Simulation summary

Task: estimate the transition-state theory on r²SCAN+rVV10 result for the reaction EtSH → SEt* + H* (by S-H scission; EtSH = ethanethiol) on bare (0001) face of ruthenium (1.01 nm² cell, gas at 10 Pa) (remark: this method missed its lab check on sticking probabilities; with estimated vibrations).
Answer: Arrhenius activation energy of the reaction from the adsorbed state at 250 °C 0.15 eV, base-10 logarithm of the Arrhenius A factor for reaction from the adsorbed precursor state in s⁻¹ at 250 °C 12.5, log10 of the rate constant from the adsorbed state in s⁻¹ at 250 °C 11.1, log10 of the reverse rate constant in s⁻¹ at 250 °C -3.1 and log10 of the fraction of impinging molecules that react at 250 °C 0.0

Task: estimate the HSE06-D3(BJ)//r²SCAN+rVV10 result for the reaction [C6H4N3]* + Mo(CO)6 → [C6H4N3]Mo(CO)5* + CO at a full inhibitor layer of benzotriazole (bound by benzotriazole + OH* → C6H4N3* + H2O; 2.1 per nm²), less one molecule per cell, on amorphous SiO2 with 4.1 OH per nm² (1.45 nm² cell) (remark: not checked against measurements; one patch of a glass that a learned potential made; the reference layer relaxed to a lower form; the slab has a lower form).
Answer: reaction energy from the separated reactants to the adsorbed products 0.17 eV and E(separated products) − E(separated reactants) 0.38 eV

Q: What does PBEsol ΔSCF on r²SCAN geometries give for an Al atom (bonded to 5 O at 1.82 to 2.02 Å; 4.6 Å into the amorphous Al2O3 from the electrode's outer plane) in a stack of a-Al<sub>2</sub>O<sub>3</sub> between two W(110) contacts (6.2 extra O/nm²) (remark: atoms' shifts narrowly missed their lab check; one small model of the interface; the stack has a lower, rebuilt form; the shift's zero is unsure by a few tenths of an eV; the frozen core made Al's shifts 12% off in test molecules)?
A: The E<sub>B</sub> − ⟨E<sub>B</sub>⟩ for Al 2p (average taken in amorphous Al<sub>2</sub>O<sub>3</sub>, 3–5.5 Å from the metal) is 0.48 eV, the initial-state contribution to the Al 2p core-level shift relative to the mean line in the amorphous Al<sub>2</sub>O<sub>3</sub> at 3 to 5.5 Å from the metal is 0.36 eV and the final-state part of the Al 2p CLS (vs. a-Al<sub>2</sub>O<sub>3</sub> mean, 3–5.5 Å from the metal) is 0.12 eV.

Task: estimate the DFT (LDA) result for a bilayer of MoSSe (S-Mo-Se from the bottom) on WSe2 in AbA BaB stacking (sites lettered from the bottom, anions in capitals, strained to a common lattice) (remark: not checked against measurements).
Answer: theoretical band gap 0.80 eV

Q: What does harmonic free energies on rev-vdW-DF2 give for the CO adsorbate layer on the Si termination of ZrSi<sub>2</sub>(021) (axis convention c < a < b) (0.92 nm² cell) (remark: not checked against measurements; rough, and ignores reactions)?
A: The θ<sub>eq</sub> at 200 °C and 10 Pa CO is 0.0 per nm², the θ<sub>eq</sub> at 300 °C and 10 Pa CO is 0.0 per nm² and the θ<sub>eq</sub> at 400 °C and 10 Pa CO is 0.0 per nm².

Task: estimate the DFT-PBEsol result for Be-doped rock-salt MgO (6 Be replacing Mg in 16 formula units) (one quasi-random cell, stress-free, space group P1, pseudocubic axes a ≤ b ≤ c) (remark: not checked against measurements; the rock-salt cell is probably only metastable; the rock-salt cell is far from its ideal form; includes local shifts around the defects).
Answer: mean Mg polar displacement along the a axis 0.048 angstrom, average polar displacement of Mg along b 0.072 angstrom, average polar displacement of Mg along c 0.003 angstrom and ionic polarization P<sub>ion</sub> (nominal charges) 36.0 μC/cm2

Q: What does scalar-relativistic PBE0 give for a two-atom system of uncharged H and Au in free space (lowest electronic state found, head-on collision, by centre-of-mass energy) (remark: not checked against measurements)?
A: The internuclear separation at closest approach for E = 1000 eV is 0.2261 angstrom and the internuclear separation at closest approach for E = 3000 eV is 0.1319 angstrom.

Q: What does ωB97M-V//PBE0-D3(BJ) give for the gas-phase reaction TeMe2 + NH3 → TeMe(NH2) + CH4 (remark: not checked against measurements)?
A: The ΔrH(298 K) is 11.0 kJ/mol, the ΔG (298 K, 1 bar) is 13 kJ/mol, the ΔG (500 K, 1 bar) is 14 kJ/mol and the ΔG (700 K, 1 bar) is 16 kJ/mol.

Task: estimate the DFT (LDA) result for Zn-Zr co-doped wurtzite GaN with 4.17% Zn and 4.17% Zr on the cation sites (stress-free, one quasi-random Ga44Zn2Zr2N48 cell) (remark: not checked against measurements).
Answer: a lattice parameter 3.173 angstrom and c lattice parameter 5.154 angstrom

Q: What does r²SCAN ΔSCF on r²SCAN+rVV10 geometries give for a Ti atom (bonded to 4 Cl, and to 2 O of the surface) of intact adsorbed TiCl4 on bare a-InGaZnO<sub>4</sub> surface (coverage 0.86 per nm²) (remark: its lab check passed, but had no case like this; one small patch, and a learned potential made the glass; its calibration, in a metal, may not carry over; less sure, as electrons probably drifted into a level that the hole pulls down; less sure for a transition metal in a compound)?
A: The Ti 2p3/2 core-electron binding energy (CEBE) from the adsorbate-free substrate's vacuum level on a scale anchored to one measured line is 464.09 eV.

Q: What does LC-ωPBE-D3(BJ)/SMD//B3LYP-D4 give for H<sub>3</sub>PO<sub>4</sub>-promoted Si–O hydrolysis in water of Si(CH<sub>3</sub>)(OH)<sub>2</sub>-OSiH<sub>3</sub> (a cluster model of low-k organosilicate glass) (3 further explicit waters, etchant at 1 mol/L, associative path) (remark: this method missed its lab check)?
A: The reactant-complex free energy at 25 °C, referenced to the free reactants is 16.3 kJ/mol, the ΔG<sub>TS1</sub> relative to the sum of the isolated reactants (Si–O bond making, T = 25 °C) is 81.4 kJ/mol, the ΔG(INT) vs. separated reactants (adduct, 25 °C) is 77.8 kJ/mol, the ΔG(TS2, Si–O cleavage + 2 H transfers) vs. separated reactants at 25 °C is 91.1 kJ/mol and the ΔG<sub>PC</sub> relative to isolated reactants (T = 25 °C) is 39.9 kJ/mol.

Q: What does HSE06 at r²SCAN's lattice give for hydrogen at an interstitial site paired with hydrogen at an interstitial site in corundum (Al<sub>2</sub>O<sub>3</sub>) (charge +2, C1 symmetry, local vibrational mode: the 3rd highest of 6, a bend or wag of H across its bond to O)?
A: The harmonic vibrational frequency is 1279 cm-1.

Q: What does rev-vdW-DF2 give for the elementary step *HI → *H + *I on the Al-terminated (001) surface of θ-phase CuAl<sub>2</sub> (remark: this method missed its lab check)?
A: The forward activation barrier from the adsorbed reactant is 0.05 eV and the energy of the activated complex relative to the reactant in the gas phase is -0.28 eV.

Q: What does DFT-HSE06 give for aluminum substituting for silicon in orthorhombic Si<sub>2</sub>N<sub>2</sub>O (Cmc2<sub>1</sub>, #36) (net spin 1 μB at charge 0 and 0 μB at charge -1) (remark: from an extrapolated curve; such barriers missed their lab check, and real ones can be far lower)?
A: The classical h⁺ capture barrier (CCD curve crossing, q<sub>initial</sub> = -1) is 0.00 eV and the E<sub>b</sub> (Marcus), hole capture, q = -1 is 0.00 eV.

Q: What does RPBE//rev-vdW-DF2 give for the reaction Al(CH3CH(CH2)CH3)(Cp)* → Al(Cp)* + CH3CH(CH2)CH3* on Al-terminated Al3Ta(110) (remark: an earlier saddle may be higher)?
A: The forward activation barrier from the adsorbed reactant is 0.50 eV.

Task: estimate the r²SCAN-D4//ωB97X-D3(BJ) result for gaseous V(NH2)2⁺ (triplet, cation of: diamidovanadium) (remark: the singlet is spin-contaminated, so the true gap is probably about twice this).
Answer: E(singlet) − E(triplet) 0.55 eV